Calculations on CeMgPt in P-62m with r2SCAN yield a unscreened plasma energy of free electrons of 2.85 eV, a least unscreened plasma energy over polarisations of 2.55 eV, a plasmonic quality −ε1/ε2 at 633 nm of 0.34, a sunlight absorbed by an opaque piece of 41 %, a daylight through a 10 nm film of 31 % and a mean interband ε2 from 800 to 2500 nm of 38.